DFT results

According to transition-state theory on optB88-vdW//r²SCAN+rVV10 (no better than guessing on published processes), the initial uptake of tetrakis(dimethylamido)zirconium after the inhibitor bis(dimethylamino)dimethylsilane (100 Pa; a full layer wherever it stays) on clean Cu(111) vs. amorphous SiO<sub>2</sub> with 4.1 OH/nm² (precursor at 10 Pa) (remark: r2SCAN+rVV10 missed its lab check on sticking probabilities; first steps on ideal surfaces, not a film's selectivity; one patch of a glass that a learned potential made; the slab has a lower form; this approach missed its lab check on selectivity; uptake on Cu(111) may be too high; uptake on SiO2 may be too high) has a log10 of the uptake rate on Cu(111) over that on SiO2 (150 °C) of 5.3, a log10 of the uptake rate on Cu(111) over that on SiO2 (250 °C) of 5.9 and a log10 of the uptake rate on Cu(111) over that on SiO2 (350 °C) of 5.6.